Calculated properties

Compound  System  Method  Remark  Result
6-cation-layer brookite TiO2(001) slab in vacuum  indexed to lattice parameters 9.2, 5.4 and 5.1 Å, both faces N-substituted, each with 1 × (2 N for 3 O) per 50 Å² cell  r2SCAN+rVV10  not checked against measurements  cation interlayer distance d_1,2, counted from the surface and averaged over the two sides of the slab 2.335 Å; cation interlayer distance d_2,3, counted from the surface and averaged over the two sides of the slab 2.615 Å; cation interlayer distance d_3,4, counted from the surface and averaged over the two sides of the slab 2.563 Å
free-standing (101) slab of tetragonal (P42/nmc) ZrO2 with 5 cation layers  indexed in a 3.6 × 3.6 × 5.2 Å basis, double-sided replacement of oxygen with NH, 4 per side per 45 Å² cell  r2SCAN+rVV10  not checked against measurements; sensitive to the arrangement of H  interlayer spacing between cation layers 1 and 2 (numbered from the surface with the higher vacuum level) 2.897 Å; interlayer spacing between cation layers 2 and 3 (numbered from the surface with the higher vacuum level) 2.996 Å; interlayer spacing between cation layers 3 and 4 (numbered from the surface with the higher vacuum level) 3.005 Å; interlayer spacing between cation layers 4 and 5 (numbered from the surface with the higher vacuum level) 2.899 Å
free-standing (112) slab of tetragonal (P42/nmc) HfO2 with 8 cation layers  indexed to lattice parameters 3.6, 3.6 and 5.2 Å, both faces N-substituted, each with 1 × (2 N for 3 O) per 36 Å² cell  r2SCAN+rVV10  not checked against measurements; it may have no barrier to the lower form; only metastable  cation interlayer distance d_1,2, counted from the surface and averaged over the two sides of the slab 1.403 Å; cation interlayer distance d_2,3, counted from the surface and averaged over the two sides of the slab 1.960 Å; cation interlayer distance d_3,4, counted from the surface and averaged over the two sides of the slab 1.786 Å; cation interlayer distance d_4,5, counted from the surface and averaged over the two sides of the slab 1.835 Å
a free-standing (011) film of 16 cation layers cut from polar orthorhombic (Pca21) Hf0.5Zr0.5O2  polar axis c, Hf and Zr in alternate planes, bare  r2SCAN+rVV10  not checked against measurements; it may have no barrier to the lower form; only metastable  vertical distance from cation layer 1 to cation layer 2, counted from the surface with positive bound charge 1.346 Å; vertical distance from cation layer 2 to cation layer 3, counted from the surface with positive bound charge 2.050 Å; vertical distance from cation layer 3 to cation layer 4, counted from the surface with positive bound charge 1.714 Å; vertical distance from cation layer 4 to cation layer 5, counted from the surface with positive bound charge 1.838 Å; vertical distance from cation layer 5 to cation layer 6, counted from the surface with positive bound charge 1.782 Å; vertical distance from cation layer 6 to cation layer 7, counted from the surface with positive bound charge 1.793 Å